CaV2O5 [Pmmn]
functional: PET-OMat-S (machine-learned potential)
volume: 13 Å³/atom

ScNbS4 [P2/c]
functional: r2SCAN+D3(BJ)-ATM
volume: 21 Å³/atom

CaMg2NBi [P4/mmm]
functional: r2SCAN meta-GGA
volume: 19 Å³/atom

Pb6CdSe7 [I4/mmm], +1% biaxial strain in the (110) plane
functional: HSE06 hybrid DFT
volume: 29 Å³/atom

Zr2O [P-3m1]
functional: HSE06 hybrid DFT
volume: 16 Å³/atom

Ge2Bi2S2Te3 [R3m]
functional: r2SCAN+rVV10
volume: 28 Å³/atom

Be3ZnSe4 [P-43m]
functional: PET-MAD-S 1.6 (machine-learned potential)
volume: 19 Å³/atom

SrTi2Pt2 [I4/mmm]
functional: PET-OMat-S (machine-learned potential)
volume: 21 Å³/atom

BiGaSO6 [P312]
functional: MACE-MPA-0 (machine-learned potential)
volume: 11 Å³/atom

Ca2TiGeO6 [Fm-3m]
functional: DFT-LDA
volume: 11 Å³/atom

NaCa2SbO [P4/mmm]
functional: DFT (PBEsol)
volume: 21 Å³/atom

CuAgHgSnS4 [I-4]
functional: DFT (PBEsol)
volume: 22 Å³/atom